DFT results

formula  space group  case  method  remark  result
ScSCl  Pmmn  -  HSE06+D3  -  theoretical Eg^dir 3.171 eV
Ta₃Mo₂Cr₃N₄  P4mm  neutral V_Ta center (site 3 of 3), cell size N_atoms = 48  DFT (r2SCAN)  doubtful  mean outward relaxation of the nearest neighbours around the defect 0.062 Å; largest displacement of a host atom 0.131 Å
CsLiGeF₆  C2  -  hybrid DFT (HSE06)  -  theoretical band-gap energy 8.45 eV
K₄CuP₂  R3̄m  -  DFT-PBEsol  -  density of electronic states g(E) within roughly 0.4 eV on either side of the Fermi level 0.532 states/eV per atom; degree of spin polarisation around EF -26.27 %; maximum spin magnetic moment on a single atom 0.155 Bohr magnetons
NiBiF₅  C2/c  Sn_Bi center, sublattice concentration 1/4  PBEsol+DMFT  not the ground state  maximum PM-phase persistent d-shell moment 1.926 Bohr magnetons; maximum short-time (τ = 0) d-shell moment 1.946 Bohr magnetons
CdGeO₃(0 0 1) surface  C2/c  5.3 Å thick  PBEsol+D3(BJ)  -  E_vac − E_CBM 4.73 eV
face-centered cubic Au  -  -  DFT-PBEsol  -  density of electronic states g(E) within roughly 0.4 eV on either side of the Fermi level 0.278 states/eV per atom
Cu₂NiGeS₄  Fmm2  -  DFT (r2SCAN)  doubtful  maximum spin magnetic moment on a single atom 0.943 Bohr magnetons
Cu2Sb2S5  -  Sn substituting for Sb in a sheet, 1 in 8  DFT (r2SCAN)  doubtful: the cells may differ in a second way, such as a distortion that only some of them made, so their differences needn't come from the stated change  lattice parameter a 3.758 Å; unit-cell parameter b 6.268 Å; geometric thickness (center to center of the outermost atoms) 6.062 Å; ΔA_atom/A_atom 0.451 %
K4Ta3NbO12  Im-3m  neutral Nb-on-Ta antisite, 40-atom cell, from the pure elements  hybrid DFT (HSE06)  doubtful: it includes the strain energy of another functional's geometry  formation energy 0.64 eV
A15 Ta₃Sn  -  Au_Sn center, sublattice concentration 1/8  GAM  -  density of electronic states g(E) within roughly 0.4 eV on either side of the Fermi level 0.991 states/eV per atom
YZr₅Ti₆Ir₆  P1̄  short dopant–dopant distance  DFT (r2SCAN)  -  shortest Y···Y pair distance d_min 3.188 Å
Ta₂MoS₅Se  Cm  -  r2SCAN+D3(BJ)  -  average layer spacing d_avg 6.128 Å
CsInBr₃(101̄0) surface  R3̄  7.0 Å thick  hybrid DFT (HSE06)  -  E_vac − E_CBM 3.36 eV
Bi₂Se₃O₁₀  C2/c  Mn_Se center (3-fold site), sublattice concentration 1/6  hybrid DFT (HSE06)  -  ⟨d⟩ from the doped site to its 3 NNs 1.791 Å; ΔV_atom/V_atom -5.267 %
RaMnSbF(1 0 0) surface  P4/nmm  6.7 Å thick  hybrid DFT (HSE06)  not the ground state; doubtful  work function 2.71 eV